compound, symmetry, theory, saturation magnetisation μ_0M_s [T], electron spin polarisation at ε_F [%]
Zr5NbMn6, "Immm, no. 71", r2SCAN, 0.81, -32
Ca3UTi4O12, "Pm, no. 6", r2SCAN+U, 0.20, 100